compound & space group & functional & remark & result \\
\hline
ordered WSe0.5S1.5 & P-6m2 & r2SCAN + spin-orbit coupling & The undoped crystal's own electrons and holes change the coefficient by 10 μV/K or more up to 10¹⁸ per cm³ at 900 K, and the second set's often at heavier doping and lower temperature too. Those values hang on the gap, and on giving electrons and holes the same relaxation time. r2SCAN usually makes a gap too narrow. HSE06 gives these bands a gap of 1.14 eV & intrinsic carrier concentration n_i at T = 600 K 1.8e+16 per cm³; intrinsic carrier concentration n_i at T = 900 K 6e+17 per cm³ \\
Cl4Cs2I2Pd & I4/mmm & HSE06 + spin-orbit coupling & - & intrinsic carrier concentration n_i at T = 900 K 5.5e+16 per cm³ \\
AlCuS4Sn & Imma & HSE06 + spin-orbit coupling & - & intrinsic carrier concentration n_i at T = 900 K 3e+16 per cm³ \\
ordered ZnSnSb1.5P0.5 & C2 & r2SCAN + spin-orbit coupling & The undoped crystal's own electrons and holes change the coefficient by 10 μV/K or more up to 10¹⁹ per cm³ at 600 K and up to 10¹⁹ at 900 K, and the second set's often at heavier doping and lower temperature too. Those values, of which some even have their sign reversed, hang on the gap, and on giving electrons and holes the same relaxation time. r2SCAN usually makes a gap too narrow. HSE06 gives these bands a gap of 0.55 eV & intrinsic carrier concentration n_i at T = 300 K 4.1e+16 per cm³; intrinsic carrier concentration n_i at T = 600 K 1.4e+18 per cm³; intrinsic carrier concentration n_i at T = 900 K 7e+18 per cm³ \\
AgCuIn2Te4 & I-4 & r2SCAN + spin-orbit coupling & The undoped crystal's own electrons and holes change the coefficient by 10 μV/K or more up to 10¹⁸ per cm³ at 600 K and up to 10¹⁹ at 900 K, and the second set's often at heavier doping and lower temperature too. Those values, of which some even have their sign reversed, hang on the gap, and on giving electrons and holes the same relaxation time. r2SCAN usually makes a gap too narrow. HSE06 gives these bands a gap of 0.75 eV & intrinsic carrier concentration n_i at T = 300 K 6.3e+15 per cm³; intrinsic carrier concentration n_i at T = 600 K 3.7e+17 per cm³; intrinsic carrier concentration n_i at T = 900 K 2.1e+18 per cm³ \\
Rh3InSnSe2 & R-3m & r2SCAN + spin-orbit coupling & The undoped crystal's own electrons and holes change the coefficient by 10 μV/K or more up to 10²⁰ per cm³ at 300 K, up to 10²¹ at 600 K and up to 10²¹ at 900 K, and the second set's often at heavier doping and lower temperature too. Those values, of which some even have their sign reversed, hang on the overlap, and on giving electrons and holes the same relaxation time. r2SCAN can close a real gap. HSE06 gives these bands no gap & intrinsic carrier concentration n_i at T = 300 K 5.6e+20 per cm³; intrinsic carrier concentration n_i at T = 600 K 6.5e+20 per cm³; intrinsic carrier concentration n_i at T = 900 K 8.2e+20 per cm³ \\
Ge3SeTe2 & P-3m1 & HSE06 + spin-orbit coupling & - & intrinsic carrier concentration n_i at T = 300 K 4.4e+15 per cm³; intrinsic carrier concentration n_i at T = 600 K 5.4e+17 per cm³; intrinsic carrier concentration n_i at T = 900 K 5e+18 per cm³ \\
BaMg3Sn2 & C2/m & r2SCAN + spin-orbit coupling & The undoped crystal's own electrons and holes change the coefficient by 10 μV/K or more up to 10²¹ per cm³ at 300 K, up to 10²¹ at 600 K and up to 10²¹ at 900 K, and the second set's often at heavier doping and lower temperature too. Those values hang on the overlap, and on giving electrons and holes the same relaxation time. r2SCAN can close a real gap. HSE06 gives these bands no gap & intrinsic carrier concentration n_i at T = 300 K 3.9e+20 per cm³; intrinsic carrier concentration n_i at T = 600 K 4.7e+20 per cm³; intrinsic carrier concentration n_i at T = 900 K 5.7e+20 per cm³ \\